First-principles data

With PBEsol, we obtain for PtCd2Zn [P4/mmm] (+2% uniaxial strain along [001]) (remark: doubtful) an average lateral strain of -0.797 %.

With PBE+D3(BJ), we obtain for V3S4Se2 [P-3m1] (+1% uniaxial deformation along [11-20]) an average lateral strain of -0.197 %.

With PBE, we obtain for Cu2FeSnS4 [I-42m] (+4.5% uniaxial strain along [110]) an average lateral strain of -1.444 %.

With PBEsol, we obtain for HfZr3N4 [R-3m] (-1.5% uniaxial strain along [0001]) an average lateral strain of 0.455 %.

Calculations on ordered Sc0.75Al0.25N [P4/mmm] (+1.2% uniaxial deformation along [110]) with PBEsol yield an average lateral strain of -0.251 %.

With PBEsol, we obtain for Co6TiSiGe5 [P6mm] (+1.5% uniaxial strain along [0001]) an average lateral strain of -0.404 %.

With PBE, we obtain for ZrNbC2 [R-3m] (-1.5% uniaxial deformation along [0001]) an average lateral strain of 0.364 %.

Calculations on MnSnSe3 [R3] (+1% uniaxial strain along [0001]) with PBE yield an average lateral strain of -0.180 %.